DFT results

MGGAC predicts that Cd2Al2Se3Te2 [P-3m1] (using the Mg2Al2Se3Te2 cell parameters) has a calculated smallest direct gap of 1.995 eV. r2SCAN+SOC predicts that Ti6Sc2N [P-3m1] has a volume of 17 Å³ per atom. TM gives Y3PdZn2 [P4/mmm] (+1.2% [001] uniaxial strain) a density of states within about 0.2 eV of the Fermi level of 0.721 states/eV per atom. SevenNet-0 (machine-learned potential) predicts that NaAlSiSe4 [I-4] (remark: without LO-TO splitting) has a highest zone-center phonon frequency of 375 cm⁻¹.